Formula & Space group & Theory & Remark & Formation energy [eV/atom] \\
\hline
SrPt₃Al₂ & P6/mmm & rev-vdW-DF2 & - & -1.01 \\
Ba₂ZnO₃ & Immm & vdW-DF-cx & - & -2.32 \\
MnW₃B₈ & Fmmm & MACE-MPA-0 (machine-learned potential) & not the ground state & -0.18 \\
Cd₂MgSeTe₂ & Imm2 & optB88-vdW & - & -0.67 \\
In₂Ga₃Sb₃As₂ & R3m & HSE06 hybrid DFT & - & -0.26 \\
Zr₂Ti₂Ru & R3̄m & DFT-LDA & doubtful: it includes the strain energy of another functional's geometry & -0.29 \\
Ru₂Ni₄AlGe₅ & I4/mmm & DFT (PBEsol) & - & -0.26 \\
NiAuCu2 & R3m & DFT (PBEsol) & - & 0.12 \\